Calculated properties

gaseous Ir(CO)(N2) (name: carbonyl(dinitrogen)iridium) was studied in binary-encounter-Bethe (BEB) theory on G0W0 levels//ωB97X-D3(BJ) (remark: not checked against measurements), where its peak total electron-impact ionization cross section equals 13.5 Å² and its electron energy at the peak of the ionization cross section equals 78 eV. gaseous Al(AsH3) (name: (arsine)aluminium) was studied in binary-encounter-Bethe (BEB) theory on Hartree-Fock orbitals with an ωB97M-V threshold (remark: this method missed its lab check), where its peak total electron-impact ionization cross section equals 11.0 Å².